DFT results

Crystal  Symmetry  Method  Computed smallest direct gap [eV]
Sn3ZrSe8  P-3m1, #164  HSEsol  1.326